Calculated properties

crystal & system & method & remark & O 1s core-level shift (CLS) from the mean O binding energy in the pristine film [eV] \\
\hline
amorphous In-Zn-O with In:Zn = 1:1 & O atom (neighbours In at 2.06 Å (which has 5 O), In at 2.08 Å (5 O), In at 2.36 Å (6 O), In at 2.51 Å (6 O)), defect-free, melt-quenched sample 5 & HSE06 ΔSCF on r2SCAN geometries & not checked against measurements; a learned potential made the glass & -0.15 \\